First-principles data

We ran r²SCAN on Y4N2Te2Se (C2/m) and found that its mean longitudinal optical phonon energy is 26 meV.

When Sm2O2Se (P-3m1) is calculated with r²SCAN, the mean longitudinal optical phonon energy is 50 meV.

When Cu2HfTe2Se (C2/m) is calculated with r²SCAN, the mean longitudinal optical phonon energy is 19 meV.

When the barium lutetium oxide BaLu2O4 (Fd-3m) is calculated with r²SCAN, the mean longitudinal optical phonon energy is 61 meV.

We ran r²SCAN+rVV10 and r²SCAN on SrYCuTe2Se (Cmcm) and found that its mean longitudinal optical phonon energy is 22 meV.

We ran r²SCAN on Th(HSO4)2(SO4) (P-1) and found that its mean longitudinal optical phonon energy is 57 meV.

We ran r²SCAN on the zinc tungsten molybdenum nitride Zn2WMoN4 (P-6m2) and found that its mean longitudinal optical phonon energy is 31 meV.

We ran r²SCAN+rVV10 and r²SCAN on C18H6Mg3O12 (R-3) and found that its mean longitudinal optical phonon energy is 62 meV.

When Zn2SnGeAs4 (I-4) is calculated with r²SCAN, the mean longitudinal optical phonon energy is 30 meV.

We ran r²SCAN on LiSr3As2H (Pnma) and found that its mean longitudinal optical phonon energy is 30 meV.

When the magnesium tungsten nitride Mg3WN4 (Pmn2_1) is calculated with r²SCAN, the mean longitudinal optical phonon energy is 84 meV.

When the barium erbium selenide BaEr2Se4 (Pnma) is calculated with r²SCAN+rVV10 and r²SCAN, the mean longitudinal optical phonon energy is 25 meV.

When YSAG (Y3Sc2Al3O12) is calculated with r²SCAN, the mean longitudinal optical phonon energy is 73 meV.

When the bismuth indium sulfide Bi3InS6 (R3m) is calculated with r²SCAN+rVV10 and r²SCAN, the mean longitudinal optical phonon energy is 28 meV.

We ran r²SCAN on Ca2RhSbO6 (P21/c) and found that its mean longitudinal optical phonon energy is 62 meV.

When ordered Hg0.25Cd0.75S (Pmn2_1) is calculated with r²SCAN+rVV10 and r²SCAN, the mean longitudinal optical phonon energy is 31 meV.

We ran r²SCAN on the calcium palladium oxide Ca2PdO4 (Pbam) and found that its mean longitudinal optical phonon energy is 59 meV.

We ran r²SCAN on Y4N2S3 (C2/m) and found that its mean longitudinal optical phonon energy is 52 meV.

We ran r²SCAN on AlGeO3 (P-31m) and found that its mean longitudinal optical phonon energy is 86 meV.

When luzonite-type In0.25Ga0.75N is calculated with r²SCAN, the mean longitudinal optical phonon energy is 84 meV.

When Sr3Bi2Te2S4 (R-3m) is calculated with r²SCAN+rVV10 and r²SCAN, the mean longitudinal optical phonon energy is 22 meV.

When C6H12FeN8O8 (P-1) is calculated with r²SCAN+rVV10 and r²SCAN, the mean longitudinal optical phonon energy is 58 meV.

When Sr2BN2F (Pnma) is calculated with r²SCAN, the mean longitudinal optical phonon energy is 49 meV.

We ran r²SCAN+rVV10 and r²SCAN on the barium cadmium phosphide BaCd2P2 (P-3m1) and found that its mean longitudinal optical phonon energy is 33 meV.

We ran r²SCAN+rVV10 and r²SCAN on Ca3AsCl3 (Pm-3m) and found that its mean longitudinal optical phonon energy is 34 meV.

We ran r²SCAN on rock-salt MgSe (Fm-3m) and found that its mean longitudinal optical phonon energy is 39 meV.

When corundum-type Tm2S3 is calculated with r²SCAN, the mean longitudinal optical phonon energy is 38 meV.

We ran r²SCAN on SrMg2Ga2N4 (Cm) and found that its mean longitudinal optical phonon energy is 56 meV.

We ran r²SCAN on La2OS2 (Pnma) and found that its mean longitudinal optical phonon energy is 41 meV.

When Sn3GeO5 (P2_1) is calculated with r²SCAN, the mean longitudinal optical phonon energy is 36 meV.

We ran r²SCAN+rVV10 and r²SCAN on MgSb (Pbca) and found that its mean longitudinal optical phonon energy is 22 meV.

When K2S3 (Cmc21) is calculated with r²SCAN+rVV10 and r²SCAN, the mean longitudinal optical phonon energy is 23 meV.